crystal, system, functional, remark, result
surface-hydroxylated m-HfO2(-111) (2.3 OH_t and 2.3 OH_br per nm²), "Br atom (in Br3Si; bonded to Si) of reacted SiBr4 (split into Br3Si (on Hf and O) and Br (on Hf)), surface concentration Γ = 0.76 nm⁻²", HSE06 ΔSCF on r2SCAN+rVV10 geometries, not checked against measurements; other products may be lower, Br 3d5/2 binding energy shift relative to Br bonded to Si in gas-phase SiBr4 -2.65 eV
"amorphous SiO2 (OSiMe3: 2.1 nm⁻², OH: 2.1 nm⁻²)", "Br atom (bonded to Hf; Br-Hf 2.56 Å; one of 2 alike) of intact adsorbed HfBr4, surface concentration Γ = 0.69 nm⁻²", HSE06 ΔSCF on r2SCAN+rVV10 geometries, "not checked against measurements; one small patch, and a learned potential made the glass; the surface is metastable, as it has a lower form", Br 3d5/2 binding energy shift relative to Br bonded to Hf in gas-phase HfBr4 -2.81 eV
(001)-oriented anatase TiO2 after surface hydroxylation (4.7 × 10¹⁴ terminal OH groups/cm²), "Br atom (bonded to Hf, and to Ti of the surface; one of 4 alike) of intact adsorbed HfBr4, surface concentration Γ = 0.78 nm⁻²", HSE06 ΔSCF on r2SCAN+rVV10 geometries, not checked against measurements; the real surface's full reconstruction is left out, Br 3d5/2 binding energy shift relative to Br bonded to Hf in gas-phase HfBr4 -1.99 eV